{"formula": "one Ir atom on suspended single-layer 1H-MoS₂ with two adjacent S2 double vacancies, each an empty column", "xc": "HSE06+rVV10 on r²SCAN+rVV10 geometries", "remark": "not checked against measurements; assumes that the spin changes freely; leaving the opening costs more", "energy barrier for passing through the monolayer from its lowest-energy site [eV]": 0.81}
{"formula": "Ir", "sg": "Fm-3m", "case": "(243) face, vicinal to (111), no surface reconstruction", "xc": "r²SCAN+rVV10 on rescaled PBEsol geometries", "remark": "not checked against measurements", "surface energy σ [J/m^2]": 3.34}